B3LYP-D4/C-PCM gives the third transition state in the aqueous cleavage of the Si-Si bond of Si(OH)-Si at a corner of a ten-atom cage cut from silicon and capped with H, as on a (111) face (a cluster model of silicon) by water (helped by H3PO4) (3 further explicit waters, etchant at 1 mol/L, associative path; at this point: 2 H transfers) an interatomic distance r(Si-Si) for the bond to the departing group of 4.182 Å and an abs(ν_imag) of 718 cm^-1. rev-vdW-DF2//r²SCAN+rVV10 gives the removal of one surface atom as InCl(g) on initially bare InP(110), after adsorbing 2.7 Cl per nm² (1.47 nm² cell) (remark: not checked against measurements; a rebuilt layer, which a real surface needn't reach; an upper bound) an energy of removal at the most favourable site found, using surface ligands where any are needed of 2.06 eV. RPBE on r²SCAN+rVV10 geometries predicts that a shorted capacitor of wurtzite ZnO (0001) between N-ended TiN(111) electrodes (8 cation planes thick, rock-salt TiN strained to fit the film, single domain) (remark: the same calculation in r2SCAN+rVV10 missed its lab check; an electrode reconstructed; an interface reacted; a band edge may be pinned at the Fermi level; includes any change in the interface's bonding) has a change in electron barrier height on polarisation reversal (pointing away from the electrode minus towards it) of 0.31 eV. r2SCAN gives vacancy-assisted Ti migration in ditantalum carbide (Ta₂C) (P3̄m1, #164) (substitutional on the Ta site, paired with V_Ta) (remark: not checked against measurements) a solute–vacancy binding enthalpy at 0 K (positive when the pair is bound) of 0.06 eV. HSE06-D3(BJ)//r²SCAN+rVV10 gives the ligand transfer F* + B(CH3)3 → CH3* + BF(CH3)2, which hands CH3 to a top In atom (originally bonded to 6 F) on InF₃ (011̄2) (1.17 nm² surface cell) (remark: not checked against measurements) an E(most strongly bound state found) − E(separated reactants) of -1.14 eV and a ΔE_rxn from the most strongly bound state found to the separated products of 1.05 eV. r²SCAN ΔSCF on r²SCAN+rVV10 geometries gives a Nb atom (bonded to 5 Cl, and to 3 O of the surface) of intact adsorbed NbCl5 on clean α-Al₂O₃(0001) slab (surface coverage 0.73 nm⁻²) (remark: its lab check passed, but had no case like this; its calibration, in a metal, may not carry over; at best metastable, as a reacted form is lower; less sure, as electrons probably drifted into a level that the hole pulls down; less sure for a transition metal in a compound) a BE(Nb 3d5/2) relative to E_vac of the surface prior to adsorption (single-line experimental calibration) of 213.11 eV. HSE06-D3(BJ)//r²SCAN+rVV10 gives the reaction O-Ga(NMe2)2* + H2O → O-Ga(NMe2)(OH)* + HNMe2 (co-reactant's ligand exchange; following O-H* + Ga(NMe2)3 → O-Ga(NMe2)2* + HNMe2; the grafted Ga is bonded to one O and one OH of the surface) on hydroxylated β-Ga2O3(010), with 5.8 terminal OH and 5.8 bridging OH per nm² (1.37 nm² cell) (remark: r2SCAN+rVV10 missed its lab check on barriers; a higher saddle may lie on the way; the saddle covers only a later part of the step) an E_a from the adsorbed state of 0.65 eV and a transition state energy with respect to the isolated reactants of -0.19 eV. PBEsol (partly with r²SCAN force constants) + T-matrix gives Li on Sn's site in rutile SnO2 (P42/mnm) (charge -3) (remark: not checked against measurements; the defect's scattering is probably a little low; a charged defect's resonance can depend on the cell's size) a lowest frequency of resonant phonon scattering, identified from phase shifts, sharp or broad of 2.7 THz. PBEsol on r²SCAN geometries predicts that an additional yttrium atom in an amorphous Si-rich SiN:H matrix with 13 atomic percent hydrogen (total charge +1, sample mean over the set of cells) (remark: not checked against measurements; the glass is a bond-switching model) has a diffusion barrier for 10 Å of travel starting at the global-minimum site of 3.06 eV. r²SCAN+rVV10 gives CO/H:4H-SiC(0001̄), with each top-layer C bonded to a single H (not dissociated, surface concentration 1.02E14 cm-2) a shortest adsorbate-surface C(ads)···H(surf) contact (non-bonded) of 2.79 Å and a maximum adsorption-induced C–O bond length change of 0.000 Å. rev-vdW-DF2 gives an ordered monolayer of the phosphonic acid C4H11O3P (R-PO(OH)2 → RPO3H* + ½ H2, R = butyl) on pristine NiAl(110) (remark: this kind of calculation missed its lab check) an optimal packing density in terms of energy per molecule, comparing 3.46 and 4.33 of 4.33 molecules/nm². r²SCAN ΔSCF on r²SCAN+rVV10 geometries predicts that a surface F atom (bonded to Al; 0.1 Å below the adsorbate-free surface's top heavy atom; F-Al 1.66 Å; one of 4 alike) beside intact adsorbed aniline on (0001)-oriented AlN with three-quarters of a monolayer of fluorine atoms, referenced to the topmost aluminum layer (surface coverage 1.00 nm⁻²) (remark: its lab check passed, but had no case like this; the slab has an unscreened polarization field; the slab's own field lowers the top's lines by roughly 0.55 eV against the substrate's; a bond of the surface opens) has a BE(F 1s) relative to E_vac of the surface prior to adsorption (single-line experimental calibration) of 690.33 eV.